DFT results

Task: estimate the r²SCAN+D3(BJ) result for a neutral Se-site vacancy (site 4 of 5) in ordered In0.75Ga0.25Te0.375Se0.625 [No. 156] (48-atom cell, from the pure elements).
Answer: energy of formation 2.8 eV

Q: What does Stillinger-Weber (force field) give for the (010) surface plane of ordered Cd0.5Zn0.5Se0.5Te0.5 [No. 9] (17.2 Å film)?
A: The surface energy σ is 0.7 J/m^2.